Computed values

r²SCAN gives a neutral Sc vacancy (6-fold site) in YSc4CuS8 (R3m) (28-atom cell, from the pure elements) an E_f of 8.44 eV.
r²SCAN predicts that a neutral Cu vacancy in Pt2Pd9Cu (P4/mmm) (48-atom cell, from the pure elements) has an E_f of 1.50 eV.